{"compound": "La2Zn4GaAl3", "space_group": "C222", "system": "hafnium dopant on a lanthanum site (Hf_La), 1/6 substitution", "method": "GGA-PBEsol", "remark": "doubtful", "substitution energy [eV]": 2.0}
{"compound": "cubic inverse perovskite Ca3GeO", "system": "antimony dopant on a germanium site (Sb_Ge), 1/8 substitution", "method": "mBEEF", "remark": "doubtful: it includes the strain energy of another functional's geometry", "substitution energy [eV]": -0.7}